compound  space group  case  theory  remark  result
WRu  P-6m2  neutral Ru-on-W antisite (RuW), 36-atom cell  GGA-PBE  -  electronic density of states near the Fermi level (within about 0.4 eV) 0.836 states/eV per atom
Ta2NbSi6  C222  neutral Ta-on-Nb antisite (TaNb), 36-atom cell  WC  -  electronic density of states near the Fermi level (within about 0.4 eV) 0.311 states/eV per atom
rock-salt titanium mononitride  -  neutral N vacancy (VN), 32-atom cell  LDA  doubtful: the k-mesh, or the interpolation on it, may be too coarse  electronic density of states near the Fermi level (within about 0.4 eV) 0.406 states/eV per atom
alpha-titanium sesquioxide  -  -  GFN1-xTB (tight binding)  -  electronic density of states near the Fermi level (within about 0.4 eV) 1.416 states/eV per atom
Ta2Nb4N3  C2/m  -  GGA-PBE  -  electronic density of states near the Fermi level (within about 0.4 eV) 0.415 states/eV per atom; excess enthalpy over a mechanical mixture of P-31m Nb2N and P-31m Ta2N -4.317 meV/atom
NbMoC2  P-3m1  Ta replacing Nb (TaNb), 25% Ta  TPSS  -  electronic density of states near the Fermi level (within about 0.4 eV) 0.611 states/eV per atom
calcium diazenide  I4/mmm  C replacing N (CN), 10% C  GGA-PBE  -  electronic density of states near the Fermi level (within about 0.4 eV) 0.437 states/eV per atom
ThRhGa  P-62m  Zr replacing Th (ZrTh), 16.7% Zr  LDA  -  electronic density of states near the Fermi level (within about 0.4 eV) 0.678 states/eV per atom